A (100) film of Hf2IrSi2 (about 8 Å thick (on the ordered crystal's own axes), with Co for the outermost Ir) was studied in PBEsol, where its nearest-neighbor distance averaged over all atoms equals 2.477 angstrom, its geometric thickness (center to center of the outermost atoms) equals 5.907 angstrom and its distance from a substituted site to the nearest host atom in the film equals 2.210 angstrom.
Within r²SCAN, the (10-10) surface plane of AuMg4Zn3 (No. 166) (5.3 Å thick film) is found to have a nearest-neighbor distance averaged over all atoms of 2.750 angstrom, an extent of the slab's atomic coordinates along the surface normal of 3.985 angstrom and a closest atom–atom distance of 2.707 angstrom.